{"compound": "orthorhombic AlCuNb2", "space_group": "Pmmm, no. 47", "system": "biaxial ε∥ = +1%, (001) plane", "method": "r²SCAN", "longest distance from Al to its first shell of neighbours [Å]": 2.859, "strain normal to the (001) plane [%]": -0.902}
{"compound": "Ni2AgCuAl2", "space_group": "Amm2", "method": "GGA-PBEsol", "longest distance from Al to its first shell of neighbours [Å]": 3.152}
{"compound": "monoclinic ordered Ga0.875Al0.125P0.375As0.625", "space_group": "Pm, no. 6", "system": "biaxial ε∥ = -1%, (001) plane", "method": "GGA-PBEsol", "longest distance from Al to its first shell of neighbours [Å]": 2.427, "strain normal to the (001) plane [%]": 0.477}
{"compound": "eta2-AlCu", "space_group": "C2/m", "system": "+0.8% biaxial strain in the (100) plane", "method": "GGA-PBE", "longest distance from Al to its first shell of neighbours [Å]": 3.097, "strain normal to the (100) plane [%]": -0.480}